Calculated properties

Q: What does SG4 give for monoclinic TaNbWMo3 intermetallic (space group Pm)?
A: The volume is 16.1 Å³/atom.

Q: What does RPA@r²SCAN give for trigonal ReTaS3Te (space group P3m1)?
A: The formation energy is -0.69 eV/atom.

Task: estimate the PET-MAD-S 1.6 (machine-learned potential) result for monoclinic KAlSe2 (potassium aluminum selenide) (space group C2).
Answer: formation energy -1.32 eV/atom

Task: estimate the HSE06 hybrid DFT result for trigonal Sn3ZrS7Se (space group P3m1).
Answer: computed smallest direct gap 1.985 eV

Task: estimate the r2SCAN meta-GGA result for rhombohedral NaScAg2Cl6 (sodium scandium silver chloride) (space group R3).
Answer: static dielectric constant 9.1

Task: estimate the r²SCAN+SOC result for rhombohedral Zr2VMo2 intermetallic (space group R-3m).
Answer: computed band gap 0.00 eV

Task: estimate the PBEsol on HSE06 bands+SOC result for monoclinic Sc2InGaN4 (scandium indium gallium nitride) (space group P2/m) (biaxial ε∥ = +1.6%, (001) plane) (remark: doubtful).
Answer: electron mobility at 300 K (mean over directions) 124.2 cm²/(V s), electron mobility at 300 K (in the strained plane, on average) 139.7 cm²/(V s), electron mobility at 300 K (normal to the strained plane) 93.07 cm²/(V s), hole mobility at 300 K (mean over directions) 90.25 cm²/(V s), hole mobility at 300 K (in the strained plane, on average) 68.19 cm²/(V s) and hole mobility at 300 K (normal to the strained plane) 134.4 cm²/(V s)

Task: estimate the PET-OMat-S (machine-learned potential) result for MnCo2FeN (space group P4/mmm).
Answer: bulk modulus 179 GPa